{"compound": "ordered In₀.₂Ga₀.₈As", "space_group": "Cm", "method": "MACE-MPA-0 (machine-learned potential)", "remark": "without LO-TO splitting", "highest optical phonon frequency at Γ [cm-1]": 245}